Calculated properties

formula  symmetry  system  functional  result
Ga2TeSe  R3m, #160  -0.5% biaxial strain in the (0001) plane, indexed on the ordered cell  PBE+D3(BJ)  cell parameter a 3.919 Å; c-axis lattice parameter 24.38 Å
GaAlO3  R-3, #148  -  DFT-PBEsol  cell parameter a 4.886 Å; c-axis lattice parameter 13.26 Å; ρ_calc 5.258 g cm⁻³; ⟨d_NN⟩ 1.884 Å; mean Al–neighbor distance (6 nearest neighbors) 1.918 Å